- bare Mo(110) vs. β-Si3N4(0001) (6.0 nm⁻² OH, 6.0 nm⁻² NH), initial uptake of MoO2Cl2 after the inhibitor bis(dimethylamino)dimethylsilane (100 Pa; a layer with a one-molecule gap in each cell wherever it stays), precursor pressure at the surface 10 Pa: transition-state theory on rev-vdW-DF2//r²SCAN+rVV10 (no better than guessing on published processes) (remark: this method missed its lab check on sticking probabilities; first steps on ideal surfaces, not a film's selectivity; the slab has a lower form; this approach missed its lab check on selectivity; uptake on Mo(110) is rough) log₁₀ of the uptake selectivity ratio, Mo(110) over hydroxylated Si3N4, at 550 °C 5.5